Calculations on CsZn4P2As (#123) with PBEsol+SOC (remark: doubtful: differences from other cells or methods may come from unequal k-meshes, smearings or other settings) yield a K_0 of 41 GPa. With PET-OMat-S (machine-learned potential), we obtain for CrCu2ScN (#123) a Hill shear modulus of 51.77 GPa, an E_VRH of 136.0 GPa, a Γ-point frequency of the computational cell's topmost phonon branch of 539.3 cm-1, a Poisson's ratio (Voigt–Reuss–Hill average) of 0.314, a speed of sound (longitudinal, polycrystalline) of 5.526 km/s and a transverse wave speed c_T in a polycrystalline solid of 2.879 km/s. Calculations on Ag5Sn2 (#123) with r2SCAN yield a mass density of 9.014 g/cm³, a ⟨d_NN⟩ of 2.875 angstrom, an a of 4.266 angstrom, a c of 7.864 angstrom and an average distance from the Ag site to its first coordination shell of 2.964 angstrom. With PBEsol, we obtain for ScIrSn (#216) a K_0 of 128 GPa. Calculations on Cs2K2SSe (#160) with HSE06 yield a calculated E_gap of 2.8 eV. Calculations on LiScTe2 (#166) with LDA (remark: without LO-TO splitting) yield a highest phonon wavenumber at q = 0 (without LO–TO splitting) of 269 cm-1. With r2SCAN, we obtain for CdZnOS (#129) (remark: without LO-TO splitting) a highest phonon wavenumber at q = 0 (without LO–TO splitting) of 588 cm-1. With SevenNet-0 (machine-learned potential), we obtain for Ta3W2Ru (#123) an elastic tensor component C44 of 42.60 GPa, a Poisson's ratio (Voigt–Reuss–Hill average) of 0.428, a speed of sound (longitudinal, polycrystalline) of 4.236 km/s, a transverse wave speed c_T in a polycrystalline solid of 1.498 km/s and a Debye temperature from elastic constants of 197.8 K. Calculations on BaSiSe3 (#12) with GLLB-SC (remark: doubtful) yield a m_h* (harmonic average over directions) of 1.201 mₑ. With r2SCAN, we obtain for ScSn2 (#63) a calculated E_gap of 0.0 eV. With PBEsol, we obtain for lanthanum oxytelluride (#164) (remark: without LO-TO splitting) a highest phonon wavenumber at q = 0 (without LO–TO splitting) of 380 cm-1. With rVV10, we obtain for Zr3SeTe5 (#156) (+1.6% equibiaxial strain in (0001), other strain components zero) (remark: without LO-TO splitting) a highest phonon wavenumber at q = 0 (without LO–TO splitting) of 209 cm-1. Calculations on LiZr3 (#63) with r2SCAN yield an atomic volume of 22 Å³ per atom. Calculations on CsRbSe (#129) (constrained to the CsKSe lattice) with HSE06 yield a calculated E_gap of 2.9 eV. With r2SCAN, we obtain for CaCu2Zn3 (#191) a (ρλ)_c of 7.783 10⁻¹⁶ Ω m². With r2SCAN, we obtain for calcium bromide fluoride (#216) (remark: doubtful: the cell and its end members may not have kept one structure) an alloy formation enthalpy from the Fm-3m parent compounds CaF2 and CaBr2 of 334.6 meV per atom.